Relaxed structures from a DFT study of S on O's site next to interstitial Na in SiO2 (P3221)

They can include metastable forms, forms that only their symmetry keeps from distorting, and reference structures, such as a clean host or a free molecule. Many lattices were held, and may come from another functional. Learned potentials proposed many of the starting structures, and made any amorphous part.

A supercell with the defect (1 Na, 95 O, 1 S and 48 Si atoms, net moment 1 μB), relaxed in HSE06:
145
Lattice="-12.2981 4.2602 0 -2.4596 -12.7805 0 7.3788 4.2602 10.8321" pbc="T T T"
Si -1.16 -1.986 0.02
Si -10.905 -1.861 0.006
Si -8.624 2.185 0.033
Si -3.553 -6.269 0.068
O -11.983 -6.62 0.485
O -4.663 -10.295 0.63
O -6.996 -5.924 0.562
O -7.15 2.416 0.63
O -4.644 -1.723 0.68
O -9.489 -1.584 0.694
O -12.03 2.513 0.721
O -2.158 -5.881 0.779
Na -11.603 -4.499 0.761
O -9.645 -6.02 0.898
O -2.242 -11.171 1.092
O -7.09 -2.532 1.127
O -2.192 -2.501 1.146
O -11.98 -2.332 1.141
O -4.663 1.765 1.147
O -4.604 -6.758 1.187
O -9.61 1.699 1.216
Si -10.796 -7.099 1.608
Si -3.651 -10.811 1.77
Si -6.081 -6.473 1.767
Si -8.507 -2.217 1.818
Si -3.631 -2.246 1.821
Si -6.119 1.996 1.79
Si -1.13 -6.441 1.874
Si -11.061 1.928 1.876
O -1.564 -7.916 2.37
O -6.68 -7.842 2.365
O 0.683 -3.754 2.412
O -9.154 -3.578 2.381
O -9.3 4.51 2.358
O -4.137 -3.638 2.451
O -6.569 0.616 2.485
O -1.737 0.64 2.483
O -3.484 -9.639 2.858
O -6.021 -5.374 2.95
O -6.075 3.153 2.908
O -8.375 -1.181 3.037
O -3.563 -1.145 2.998
S -11.337 -5.616 3.196
O -1.065 -5.478 3.153
O 1.239 -1.38 3.179
Si -7.612 -8.466 3.526
Si -2.53 -8.537 3.528
Si -5.067 -4.259 3.614
Si -2.652 0.012 3.648
Si -0.157 -4.259 3.697
Si -9.936 -4.177 3.67
Si -7.474 -0.004 3.662
Si -10.095 4.092 3.669
O -3.429 -7.349 4.132
O -8.538 -7.324 4.175
O -5.958 -3.101 4.286
O -1.114 -3.114 4.297
O 1.297 1.007 4.309
O -8.443 1.11 4.289
O -3.588 1.153 4.291
O -10.771 -2.977 4.36
O -1.673 -9.192 4.719
O -8.87 -4.752 4.743
O -4.225 3.684 4.681
O -4.142 -4.914 4.761
O -6.531 -0.598 4.826
O -1.709 -0.611 4.797
O -9.101 3.582 4.846
O 0.82 -4.777 4.869
Si -3.582 -6.304 5.348
Si -8.523 -6.209 5.342
Si -1.172 -1.98 5.447
Si 1.273 2.201 5.389
Si -3.661 2.35 5.372
Si 1.347 -6.151 5.531
Si -6.049 -1.998 5.458
Si -8.558 2.205 5.467
O -7.037 -6.085 5.943
O -2.191 2.72 5.926
O -2.171 -6.019 6.063
O 0.285 -1.737 6.082
O -7.117 2.437 6.147
O -4.619 -1.751 6.152
O -9.539 -1.611 6.245
O 2.663 2.454 6.15
O -4.603 -6.916 6.439
O 0.203 1.778 6.522
O -7.092 6.124 6.5
O 0.29 -6.698 6.625
O 2.729 -2.594 6.599
O -7.09 -2.509 6.575
O -2.156 -2.467 6.633
O -4.609 1.877 6.592
Si -6.047 -6.626 7.083
Si -1.246 2.13 7.091
Si -1.18 -6.483 7.248
Si 1.287 -2.266 7.229
Si 3.771 2.002 7.216
Si -8.496 -2.236 7.303
Si -3.602 -2.242 7.303
Si -6.06 2 7.275
O -1.965 0.791 7.611
O -4.193 4.816 7.739
O -1.703 -7.859 7.897
O 3.239 -7.884 7.889
O -4.114 -3.625 7.941
O 0.727 -3.614 7.897
O 3.358 0.593 7.882
O -6.447 0.593 7.967
O -5.926 -5.525 8.239
O -1.127 3.143 8.337
O -1.156 -5.352 8.399
O 1.424 -1.126 8.357
O -6.033 3.113 8.45
O 3.851 3.109 8.388
O 3.984 -5.442 8.511
O -3.512 -1.118 8.472
Si -2.528 0.082 8.921
Si 2.303 -8.521 9.038
Si -5.104 -4.368 8.972
Si 2.386 -0.021 9.014
Si -5.068 4.286 8.98
Si -0.182 4.252 9.024
Si -0.203 -4.232 9.057
Si -7.338 -0.073 9.139
O -6.218 -3.341 9.537
O 1.34 -7.396 9.668
O -1.105 -3.094 9.742
O 1.474 1.126 9.673
O -1.165 5.321 9.709
O -5.947 5.438 9.67
O -1.271 -0.462 9.761
O 4.067 -3.211 9.857
O -3.407 1.096 9.858
O -4.04 3.697 10.08
O -4.236 -4.985 10.178
O 0.753 -4.889 10.176
O -6.357 -0.788 10.228
O 3.301 -0.694 10.154
O 0.76 3.596 10.154
O 5.696 3.652 10.207
Si -1.063 -1.778 10.687
Si 1.262 -6.269 10.819
Si -6.1 -2.316 10.772
Si 1.315 2.243 10.819
